First-principles data

## densified vitreous SiO2, one He atom, at one cell's bottleneck, in a ring of 8 Si and 8 O atoms, centred 1.93 Å from the nearest atom of the undisturbed glass, closest contact He to O 2.23 Å
PBE0-D3(BJ) on r2SCAN+rVV10 geometries results
remark: not checked against measurements; the glass is a bond-switching model
percolation barrier for permeation through the glass, measured from the free gas: 0.48 eV
diffusion activation energy E_D (maximum along the most favourable pathway through the glass, measured from the most stable site): 0.50 eV